Computed values

Formula, System, Method, Remark, Stiffness tensor element c44 [GPa], Stiffness tensor element c55 [GPa], Stiffness tensor element c66 [GPa]
polar orthorhombic HfO2 (space group Pca2_1) with 12.5% of the cations replaced by Sc and 6.25% of the anions replaced by F, "fully relaxed (zero stress), one Hf28Sc4O60F4 SQS realization, single ferroelectric domain, Voigt axes 1 ∥ long lattice vector and 3 ∥ P counted from fluorite", r²SCAN+rVV10, not checked against measurements, 92, 93, 129
polar Pca2₁ phase of ZrO2 with 6.25 cat.% Ce, "(111) thin film under -2% epitaxial strain, equal biaxial, one Zr30Ce2O64 SQS supercell, single-domain, Cartesian 1 along the longest lattice vector of the polar cell, 3 along +P with fluorite as the zero of polarization", PBEsol, not checked against measurements, 80, 85, 121
"polar orthorhombic (Pca21) HfO2 with Gd on 6.25% of the cation sites, Si on 3.12% of the cation sites and compensating vacancies on 1.56% of the O sites", "stress-free, one quasi-random Hf29Gd2SiO63 cell, single domain, axis 1 the long one and 3 along the polarization as counted from fluorite", r²SCAN+rVV10, not checked against measurements, 78, 74, 116
"o-Hf0.5Zr0.5O2 (Pca2₁, polar)", "(111) thin film under -3% epitaxial strain, equal biaxial, one Hf16Zr16O64 SQS supercell, single-domain, Cartesian 1 along the longest lattice vector of the polar cell, 3 along +P with fluorite as the zero of polarization", r2SCAN, not checked against measurements, 95, 101, 142
"samarium-doped HfO2 in the polar Pca2_1 phase, Sm on 18.8% of cation sites with compensating V_O on 4.69% of O sites", "fully relaxed (zero stress), one Hf26Sm6O61 SQS realization, single ferroelectric domain, Voigt axes 1 ∥ long lattice vector and 3 ∥ P counted from fluorite", HSE06, not checked against measurements; the polar phase is strongly distorted, 79, 62, 77
"polar orthorhombic (Pca21) ZrO2 with La on 6.25% of the cation sites, Y on 6.25% of the cation sites and compensating vacancies on 3.12% of the O sites", "stress-free, one quasi-random Zr28La2Y2O62 cell, single domain, axis 1 the long one and 3 along the polarization as counted from fluorite", HSE06, not checked against measurements; the polar phase is strongly distorted, 60, 53, 74
"o-HfO2 (Pca2₁, polar)", "ε_biax = -1%, (001) film, monodomain, axes: 1 long, 3 along P (P = 0 in fluorite)", LDA, not checked against measurements, 98, 108, 154
polar orthorhombic (Pca21) ZrO2 with S on 6.25% of the anion sites, "stress-free, Zr32O60S4 cell, single domain, axis 1 the long one and 3 along the polarization as counted from fluorite", LDA, not checked against measurements, 45, 91, 118